r²SCAN predicts that hexagonal Ba3MnS5 (P6_3/m) has a density of 4.49 g/cm3, an energy relative to competing phases of 51 meV atom⁻¹ and a cohesive energy of the solid of 4.53 eV/atom.

r²SCAN gives cubic MgZrF6 (magnesium hexafluorozirconate) (Fm-3m) a density of 3.00 g/cm3, an energy relative to competing phases of -3 meV atom⁻¹ and a cohesive energy of the solid of 5.55 eV/atom.

GGA-PBE predicts that orthorhombic NaVN2 (Pna2_1) has a density of 3.04 g/cm3 and a cohesive energy of the solid of 4.99 eV/atom.

r2SCAN+rVV10 predicts that rhombohedral LiRuO3 (R3c) has a density of 5.44 g/cm3, an energy relative to competing phases of -14 meV atom⁻¹ and a cohesive energy of the solid of 4.88 eV/atom.